## ordered GaP₀.₅Sb₀.₅ (space group I4̄2d)
r²SCAN+D3(BJ)-ATM results
theoretical energy band gap: 1.27 eV